Computed values

When the francium gold copper sulfide FrAuCu2S2 (space group #12) is calculated with DFT (PBEsol), the atomic volume is 28 Å³/atom.